First-principles data

At the r2SCAN meta-GGA level, Cs1 Os1 P2 Rh1 (I$\bar{4}$m2) shows a L* value of 69, an a* value of 1, a CIE b* of -1 and a C*$_{ab}$ of 2. At the r2SCAN meta-GGA level, Ni1 Pt1 Zn1 (Cm) shows a Drude plasma energy ħΩ_p of 4.94 eV, a square root of the mean-square Fermi velocity of 5.05 ×10⁵ m/s, a resistivity–mean free path product (ρλ) of 12.7 ×10⁻¹⁶ Ω m², a ħω_p,min of 4.39 eV, an ω$_p$,max of 5.44 eV and a resistivity scaling figure of merit ρλ for the best axis of 12.1 ×10⁻¹⁶ Ω m². At the HSE06 hybrid DFT level, C10H16O4 (P-1) shows a theoretical bandgap of 7.09 eV. At the r²SCAN+rVV10 shifted to the HSE06 gap level, Rb2Nb3Cl9 (C2/m) shows a refractive index n for 589 nm light polarised almost normal to the a–b plane of 1.90, a refractive index along the b axis at 589 nm of 1.90 and a refractive index at 589 nm in a direction 4° from the a axis of 2.02. At the r2SCAN meta-GGA level, Cu1 Pt1 Zn3 (C2/c) shows a bulk modulus B$_0$ of 149 GPa. At the r²SCAN+rVV10 level, Ga1 S3 Sb1 (Pnma) shows a bandgap pressure coefficient α$_P$ of -56.3 meV/GPa, a theoretical band gap volume deformation potential of 1.25 eV, a theoretical rate of change of the minimum vertical gap with the natural logarithm of volume of 1.83 eV and a K of 22.2 GPa. According to r2SCAN meta-GGA, Al2 Ba1 O7 Sb2 (R32) has a bulk modulus B$_0$ of 61 GPa. According to r2SCAN meta-GGA, As2 Mg2 O8 Sr1 (P$\bar{1}$) has a shortest As–O bond length of 1.66 angstrom, a shortest Mg–O bond length of 1.97 angstrom and a shortest Sr–O bond length of 2.52 angstrom. According to r2SCAN meta-GGA, F8 Na1 Np2 (C2/m) has a mean atomic volume of 12.7 A^3/atom. According to HSE06 hybrid DFT, Am1 Ba2 O6 Ta1 (R$\bar{3}$) has a theoretical bandgap of 3.04 eV. According to r2SCAN meta-GGA, Au1 Bi1 Pd5 (P4/mmm) has a mean atomic volume of 17.6 A^3/atom. According to r²SCAN+rVV10, Bi1 Sn2 Zn1 (R3m) has a mean atomic volume of 26.6 A^3/atom. According to r²SCAN+rVV10, K2 Pa1 Se6 Sm2 (C2/m) has a mean atomic volume of 32.1 A^3/atom. At the r2SCAN meta-GGA level, As2 Ho1 O6 Tl3 (P$\bar{3}$m1) shows a shortest As–O bond length of 1.77 angstrom, a shortest Ho–O bond length of 2.24 angstrom and a shortest Tl–O bond length of 2.96 angstrom. According to r2SCAN meta-GGA, Ga3 Ni4 Si1 Y2 (P$\bar{4}$m2) has a Bader partial charge averaged over Y sites of 1.75 e, a Bader partial charge averaged over Ni sites of -0.72 e, a Bader partial charge averaged over Ga sites of -0.16 e and a Bader partial charge averaged over Si sites of -0.16 e. According to r2SCAN meta-GGA, Cu1 Mg2 Sr1 (Cmcm) has a shortest Mg–Cu bond length of 2.79 angstrom and a shortest Sr–Cu bond length of 3.13 angstrom.